Computed values

formula	space group	system	functional	remark	E_form [eV]
Ti3Ag3S8 (titanium silver sulfide)	R-3m	point defect V_{S}^0 (next to 1 Ag and 3 Ti), 28-atom supercell, elemental reference states	HSE06	doubtful: it includes the strain energy of another functional's geometry	2.39
TiPtSi (titanium platinum silicide)	Pnma	point defect V_{Pt}^0, 24-atom supercell, elemental reference states	rMS-RPBEl	doubtful: it includes the strain energy of another functional's geometry	3.07
Mg2Cd3Se3Te2	Cm	neutral Te vacancy (next to 1 Cd and 3 Mg), 30-atom cell, from the pure elements	LDA	doubtful: it includes the strain energy of another functional's geometry	3.29
Ga3Al5P2As6	R3m	neutral As vacancy (site 3 of 6), 48-atom cell, from the pure elements	r2SCAN	-	3.89
LaZnSi (lanthanum zinc silicide)	P6_3/mmc	point defect V_{Zn}^0, 24-atom supercell, elemental reference states	HSE06	doubtful: it includes the strain energy of another functional's geometry	1.74
gallium selenide (GaSe)	-	point defect Se_{Ga}^0 in a sheet, 36-atom simulation cell, Ga-rich chemical potentials	r2SCAN	-	4.71
magnesium chromite (MgCr2O4)	Cmcm	point defect V_{O}^0 (next to 4 Cr), 42-atom supercell, elemental reference states	MS-B86bl	not the ground state; doubtful: it includes the strain energy of another functional's geometry	4.79
MgCd5Te6 (magnesium cadmium telluride)	P-4m2	point defect Mg_{Cd}^0 (site 1 of 3), 24-atom supercell, elemental reference states	SevenNet-l3i5 (machine-learned potential)	-	-0.81
RuPt4NiGe4 (ruthenium platinum nickel germanide)	Amm2	point defect V_{Ge}^0 (next to 2 Ni, 4 Pt and 2 Ru), 30-atom supercell, elemental reference states	optB88-vdW	doubtful: it includes the strain energy of another functional's geometry	1.55
Sr-Mg-Au compound SrMg6Au4	P-6m2	point defect O_{i}^0, 33-atom supercell, elemental reference states	r2SCAN	-	-3.42
Ca-Ag-Al compound Ca2AgAl7	P4mm	point defect Al_{Ag}^0, 40-atom supercell, elemental reference states	PBEsol	doubtful	0.63
Sc5Pd2As	Fmmm	neutral Pd-on-Sc antisite (11-fold site), 32-atom cell, from the pure elements	r2SCAN+SOC	doubtful: it includes the strain energy of another functional's geometry	0.22
YZrB4 (yttrium zirconium boride)	P6/mmm	point defect V_{B}^0, 24-atom supercell, elemental reference states	PBEsol	-	3.48
Mg3Cd3STe5	P3m1	neutral S vacancy, 48-atom cell, from the pure elements	PBEsol+D3(BJ)	doubtful: it includes the strain energy of another functional's geometry	3.02
Ge2O8TiZr	Cm	point defect V_{O}^0 (site 2 of 8), 36-atom supercell, elemental reference states	vdW-DF-cx	doubtful: it includes the strain energy of another functional's geometry	3.52
INU	-	point defect V_{U}^0 in a sheet, 24-atom supercell, elemental reference states	PET-OMat-S (machine-learned potential)	-	3.61
Mg2La2Sb2N	I4/mmm	neutral N vacancy, 35-atom cell, from the pure elements	HSE06	doubtful: it includes the strain energy of another functional's geometry	2.04
Cr3HfTi2N6 (chromium hafnium titanium nitride)	P3m1	point defect V_{N}^0 (site 5 of 6), 48-atom supercell, elemental reference states	PBEsol	-	2.87
CuGa2MnRh2Ti2	P-4m2	point defect Mn_{Ga}^0, 32-atom supercell, elemental reference states	BEEF-vdW	doubtful: it includes the strain energy of another functional's geometry	1.29
La2PdGe2 (lanthanum palladium germanide)	C2/m	point defect Ge_{Pd}^0, 30-atom supercell, elemental reference states	HSE06	doubtful: it includes the strain energy of another functional's geometry	1.19
SbSe2	-	neutral Sb vacancy in a sheet, 48-atom cell, Se-rich	HSE06	doubtful: it includes the strain energy of another functional's geometry	1.17
TiCoPtAl	I-4m2	neutral Ti-on-Al antisite, 32-atom cell, from the pure elements	PBEsol	-	0.90
I	P2/c	neutral I vacancy (site 2 of 2), 32-atom cell, from the pure elements	rVV10	-	1.20
Au-Ag-In compound AuAg8In3	P3m1	point defect In_{Ag}^0 (site 3 of 8), 48-atom supercell, elemental reference states	HSE06	doubtful: it includes the strain energy of another functional's geometry	-0.37
AsCNbZr	P-3m1	point defect V_{As}^0, 32-atom supercell, elemental reference states	r2SCAN+D3(BJ)-ATM	-	3.15
Ta3Au2	I4/mmm	neutral Ta vacancy (next to 2 Au and 12 Ta), 25-atom cell, Ta-rich	BEEF-vdW	doubtful: it includes the strain energy of another functional's geometry	2.93
WAlC2	P3m1	neutral C-on-Al antisite, 36-atom cell, from the pure elements	PET-OMat-S (machine-learned potential)	-	4.01
MgCd2Hg2S5 (magnesium cadmium mercury sulfide)	Imm2	point defect V_{Cd}^0 (site 2 of 2), 30-atom supercell, elemental reference states	r2SCAN+D4	doubtful: it includes the strain energy of another functional's geometry	4.51
CsF6KSe	P312	point defect H_{i}^0, 27-atom supercell, elemental reference states	SevenNet-l3i5 (machine-learned potential)	-	2.37
Cd4HgZn3Se8 (cadmium mercury zinc selenide)	Cm	point defect V_{Cd}^0 (site 4 of 4), 32-atom supercell, elemental reference states	r2SCAN	-	3.42
CuAlGe (copper aluminum germanide)	F-43m	point defect Al_{i}^0, 24-atom supercell, elemental reference states	r2SCAN	-	2.20
WSn3S4Se4	Cm	neutral S vacancy (site 2 of 3), 24-atom cell, from the pure elements	r2SCAN	-	1.74